amorphous In-Ga-Zn oxide (In:Ga:Zn = 1:4:1), O atom (bonded to 2 Ga and 1 Zn; 3.07 Å from the defect) at an O vacancy holding one H (charge -1; as H on metal; the missing O was bonded to 3 Ga; nearest metals Ga at 1.8 Å, Ga at 2.2 Å, Ga at 2.4 Å, Ga at 2.8 Å and Zn at 3.2 Å) by r2SCAN (remark: not checked against measurements; a learned potential made the glass; it may ionize in a larger cell; metals trap two of the electrons, and in HSE06 such forms are almost never as stable as charge +1; without the cell's charged background, about 0.2 eV higher per unit of positive charge; with the core hole its sign may differ) -> initial-state O 1s core-level binding energy shift relative to the O average in the defect-free film -0.37 eV, ΔEB(O 1s, initial state) with respect to the same site in the defect-free cell 0.08 eV
amorphous 3:1:1 indium-gallium-zinc oxide, O atom (bonded to 3 In; 2.37 Å from the defect) at interstitial H (charge -1; as a hydroxyl; nearest metals Ga at 2.3 Å, In at 2.5 Å, In at 2.5 Å, In at 2.8 Å and Ga at 2.9 Å) by r2SCAN (remark: not checked against measurements; a learned potential made the glass; it may ionize in a larger cell; metals trap two of the electrons, and in HSE06 such forms are almost never as stable as charge +1; includes a lasting rearrangement of the glass; without the cell's charged background, about 0.2 eV higher per unit of positive charge; with the core hole its sign may differ) -> initial-state O 1s core-level binding energy shift relative to the O average in the defect-free film -0.59 eV, ΔEB(O 1s, initial state) with respect to the same site in the defect-free cell -0.31 eV